DFT results

wurtzite ZnS in #186, Bi(Zn), 1/18 substitution by DFT-r2SCAN => net magnetic moment of the simulation cell (spin only) 1 μ_B, max. atomic spin moment m_s 0.272 μ_B
ordered Ga0.5Al0.5P0.25As0.75 in #8, V(Ga) (q = 0) (site 3 of 3), supercell of 32 atoms by MS0 (remark: doubtful: the moment doesn't fit the electron count, so bands are partly filled on this k-mesh) => net magnetic moment of the simulation cell (spin only) 1.593 μ_B, max. atomic spin moment m_s 0.282 μ_B
Fe2P2O7 in C2/m, Ge substituting for P, 1 in 6 by HISS => net magnetic moment of the simulation cell (spin only) 25 μ_B, max. atomic spin moment m_s 3.961 μ_B
TiIrZnGa in #216, Sn(Ga), 1/8 substitution by DFT-r2SCAN (remark: doubtful: the moment doesn't fit the electron count, so bands are partly filled on this k-mesh) => net magnetic moment of the simulation cell (spin only) 0.778 μ_B, max. atomic spin moment m_s 0.067 μ_B
CsIO3 in Pmn21, Ti substituting for I, 1 in 6 by DFT-PBEsol (remark: doubtful: it relaxed to a cell whose proportions differ from the given one's by over 8%) => net magnetic moment of the simulation cell (spin only) 1 μ_B, max. atomic spin moment m_s 0.464 μ_B
wurtzite GaAs in P63mc, Te substituting for Ga, 1 in 18 by DFT (LDA) (remark: doubtful) => net magnetic moment of the simulation cell (spin only) 0.246 μ_B, max. atomic spin moment m_s 0.045 μ_B
CdIn2O4 in #141, Cu(Cd), 1/4 substitution by Hartree-Fock => net magnetic moment of the simulation cell (spin only) 1 μ_B, max. atomic spin moment m_s 0.963 μ_B
CsKZnSn in #38, V(Cs) (q = 0), supercell of 32 atoms by r2SCAN+D3(BJ) => net magnetic moment of the simulation cell (spin only) 1 μ_B, max. atomic spin moment m_s 0.081 μ_B
YCd2SbO6 in #146, V(Sb) (q = 0), supercell of 40 atoms by r2SCAN+D3(BJ)-ATM => net magnetic moment of the simulation cell (spin only) 5 μ_B, max. atomic spin moment m_s 0.770 μ_B
Mg2GeO4 in #141, Mo(Ge), 1/4 substitution by DFT-PBEsol => net magnetic moment of the simulation cell (spin only) 1.959 μ_B, max. atomic spin moment m_s 1.514 μ_B
C40 CrSi2 in #180, Y(Cr), 11.1% Y doping by TASK (remark: doubtful) => net magnetic moment of the simulation cell (spin only) 1.039 μ_B, max. atomic spin moment m_s 0.648 μ_B
Na3BrI2 in #71, V(Na) (q = 0) (site 2 of 2), supercell of 30 atoms by r2SCAN+D3(BJ) (remark: doubtful) => net magnetic moment of the simulation cell (spin only) 0.500 μ_B, max. atomic spin moment m_s 0.075 μ_B
Li2CrO4 in R-3, N substituting for O (site 3 of 4), 1 in 24 by DFT-r2SCAN => net magnetic moment of the simulation cell (spin only) 1 μ_B, max. atomic spin moment m_s 0.583 μ_B
La3AlO6 in #36, Br(O) (site 3 of 4), 1/24 substitution by DFT (LDA) => net magnetic moment of the simulation cell (spin only) 1 μ_B, max. atomic spin moment m_s 0.412 μ_B
InAsS4 in #82, Cd(In), 1/5 substitution by DFT-r2SCAN (remark: doubtful: the moment doesn't fit the electron count, so bands are partly filled on this k-mesh) => net magnetic moment of the simulation cell (spin only) 0.702 μ_B, max. atomic spin moment m_s 0.062 μ_B
Ga2S2Te in #109, Cu(Ga), 1/16 substitution by DD-RSH-CAM => net magnetic moment of the simulation cell (spin only) 2 μ_B, max. atomic spin moment m_s 0.802 μ_B
Na2AgSbBr6 in R3, Te substituting for Br (site 1 of 2), 1 in 24 by DFT-r2SCAN => net magnetic moment of the simulation cell (spin only) 1 μ_B, max. atomic spin moment m_s 0.429 μ_B
HfGeO4 in #141, Ga(Ge), 1/8 substitution by DFT-r2SCAN => net magnetic moment of the simulation cell (spin only) 1 μ_B, max. atomic spin moment m_s 0.136 μ_B
Cu2SiO3 in Cmc21, Ga substituting for Si, 1 in 6 by DFT-r2SCAN => net magnetic moment of the simulation cell (spin only) 1 μ_B, max. atomic spin moment m_s 0.110 μ_B
Cd2Zn5S5Te2 in #160, N(S) (site 1 of 5), 1/15 substitution by r2SCAN+D3(BJ)-ATM (remark: doubtful: the moment doesn't fit the electron count, so bands are partly filled on this k-mesh) => net magnetic moment of the simulation cell (spin only) 0.539 μ_B, max. atomic spin moment m_s 0.053 μ_B
ordered HfS1.75Se0.25, V(Hf) (q = 0) (site 2 of 4) in a sheet, supercell of 36 atoms by DFT-PBEsol (remark: doubtful: the moment doesn't fit the electron count, so bands are partly filled on this k-mesh) => net magnetic moment of the simulation cell (spin only) 1 μ_B, max. atomic spin moment m_s 0.392 μ_B
NaScP2S6 in #43, Hf(Sc), 1/4 substitution by r2SCAN+D3(BJ)-ATM => net magnetic moment of the simulation cell (spin only) 1 μ_B, max. atomic spin moment m_s 0.360 μ_B
BaO8Cl2 in Fddd, N substituting for O (2-fold site), 1 in 32 by r2SCAN-L => net magnetic moment of the simulation cell (spin only) 1 μ_B, max. atomic spin moment m_s 0.529 μ_B
CuMnFe4O8 in #216, Mn(Fe) (q = 0), supercell of 28 atoms by DFT-HSE06 (remark: doubtful) => net magnetic moment of the simulation cell (spin only) 47 μ_B, max. atomic spin moment m_s 4.560 μ_B
Mg2SiTe4 in I-42m, Bi substituting for Si, 1 in 8 by DFT-r2SCAN => net magnetic moment of the simulation cell (spin only) 1 μ_B, max. atomic spin moment m_s 0.141 μ_B
K2BaThS4 in #10, Br(S) (next to 2 Ba, 3 K and 1 Th), 1/16 substitution by DFT-PBEsol (remark: doubtful: the moment doesn't fit the electron count, so bands are partly filled on this k-mesh) => net magnetic moment of the simulation cell (spin only) 0.658 μ_B, max. atomic spin moment m_s 0.048 μ_B
LaLuNb2O8 in #3, Li(i) (q = 0), supercell of 24 atoms by DFT-r2SCAN => net magnetic moment of the simulation cell (spin only) 1 μ_B, max. atomic spin moment m_s 0.195 μ_B
Sn2GeS2Se4, Bi(Sn) in a sheet, 7.14% Bi doping by DFT-PBEsol => net magnetic moment of the simulation cell (spin only) 1 μ_B, max. atomic spin moment m_s 0.112 μ_B
ilmenite-type ZnSnO3 in R-3, V substituting for Zn, 25% V by TASK => net magnetic moment of the simulation cell (spin only) 2.952 μ_B, max. atomic spin moment m_s 2.674 μ_B
Sr2SnO4 in #138, Au(Sn), 1/4 substitution by DFT-r2SCAN => net magnetic moment of the simulation cell (spin only) 1 μ_B, max. atomic spin moment m_s 0.385 μ_B
K4RuN6O12 in #148, V(K) (q = 0) (site 2 of 2), supercell of 46 atoms by r2SCAN+D3(BJ) => net magnetic moment of the simulation cell (spin only) 1 μ_B
ordered Sn0.5Ge0.5SSe in #156, P(Se) (next to 3 Ge), 1/8 substitution by DFT (LDA) => net magnetic moment of the simulation cell (spin only) 0.917 μ_B, max. atomic spin moment m_s 0.492 μ_B